[DFT (PBEsol)] MoCu6Al (space group P4/mmm): electronic density of states near the Fermi level (within about 0.2 eV) = 0.364 states/eV per atom, elastic constant C11 = 295.5 GPa, elastic constant C12 = 43.35 GPa, elastic constant C13 = 149.8 GPa, elastic constant C33 = 222.0 GPa, elastic constant C44 = 96.61 GPa
[WC] tetragonal CaGa₃Mg (space group I4̄m2): electronic density of states near the Fermi level (within about 0.2 eV) = 0.235 states/eV per atom
[HISS] tetragonal AlGeTa (space group P4/nmm), constrained to the MgTaGe lattice: electronic density of states near the Fermi level (within about 0.2 eV) = 0.378 states/eV per atom
[r2SCAN meta-GGA] tetragonal In₂SbTe (space group P4/mmm), constrained to the Sc₂SbTe lattice: electronic density of states near the Fermi level (within about 0.2 eV) = 0.247 states/eV per atom, average Fermi velocity = 12.15 10⁵ m/s
[HSE06 hybrid DFT] tetragonal GaSc₂Si₂ (space group P4/mbm): electronic density of states near the Fermi level (within about 0.2 eV) = 0.264 states/eV per atom, G_Hill = 70.79 GPa, Hill-averaged Young's modulus = 172.4 GPa, elastic constant C11 = 166.7 GPa, elastic constant C12 = 78.08 GPa, elastic constant C13 = 58.82 GPa
[r2SCAN meta-GGA] tetragonal MoV₄ (space group I4/m), constrained to the MoFe₄ lattice: electronic density of states near the Fermi level (within about 0.2 eV) = 1.187 states/eV per atom
[HSE06 hybrid DFT] La2Pd2GeAs (space group P-6m2), at 2 GPa: electronic density of states near the Fermi level (within about 0.2 eV) = 0.463 states/eV per atom
[HSE06 hybrid DFT] Rh5Ni (space group P4/mmm): electronic density of states near the Fermi level (within about 0.2 eV) = 0.842 states/eV per atom
[WC] tetragonal Ag₅Sc (space group P4/mmm): electronic density of states near the Fermi level (within about 0.2 eV) = 0.425 states/eV per atom
[r2SCAN+SOC] hexagonal CaPRh (space group P6₃/mmc): electronic density of states near the Fermi level (within about 0.2 eV) = 0.659 states/eV per atom
[TPSS] tetragonal Ag₂GeLaSi (space group I4mm), +2.4% equibiaxial strain in (001): electronic density of states near the Fermi level (within about 0.2 eV) = 0.283 states/eV per atom
[vdW-DF3-opt2] tetragonal Cu₂Sc₃Zr (space group P4/mmm): electronic density of states near the Fermi level (within about 0.2 eV) = 0.900 states/eV per atom
[DFT-LDA] TiSi2-type titanium digermanide, -0.5% axial strain in the [001] direction: electronic density of states near the Fermi level (within about 0.2 eV) = 0.366 states/eV per atom, ΔE vs. the undeformed cell = 0.253 meV atom⁻¹, tension-positive uniaxial stress = -1.526 GPa
[r2SCAN meta-GGA] orthorhombic AgBaPdSr (space group Amm2): electronic density of states near the Fermi level (within about 0.2 eV) = 0.492 states/eV per atom, average Fermi velocity = 5.149 10⁵ m/s
[SCAN] tetragonal InTa₃ (space group P4/mmm), +1.6% axial strain in the [001] direction: electronic density of states near the Fermi level (within about 0.2 eV) = 0.530 states/eV per atom, average Fermi velocity = 3.849 10⁵ m/s
[AM05] orthorhombic LaPd₄Zn (space group Cmmm), -4.5% equibiaxial strain in (100): electronic density of states near the Fermi level (within about 0.2 eV) = 0.368 states/eV per atom